Calculated properties

TiSi2 (space group Cmcm), He trapped at a vacancy of Ti, He next to 10 Si
functional: r2SCAN meta-GGA
nearest He–Si separation: 2.48 Å
distance from He to the nearest ideal Ti lattice site (vacant): 0.08 Å